Calculated properties

Q: What does RPBE-D3//r2SCAN+rVV10 give for trifluoroacetylacetone (enol) adsorbed on bare monoclinic ZrO2(-111) (coverage 0.75 per nm², reacted: split into C5H4O2F3 (on Zr) and H (on O), 1 O-H bond opened) (remark: not checked against measurements; other products may be lower)?
A: The reactive adsorption energy from the gas (negative if exothermic) is -2.07 eV.

Task: estimate the rev-vdW-DF2//r2SCAN+rVV10 result for MoF6 adsorbed on the hydroxylated bixbyite In2O3 (111) surface (3.4 bridging OH nm⁻²) (coverage 0.56 per nm², reacted: split into MoOF5 (with O from the surface, on In) and F (on In), 1 Mo-F bond opened) (remark: not checked against measurements; other products may be lower).
Answer: reactive adsorption energy from the gas (negative if exothermic) -2.53 eV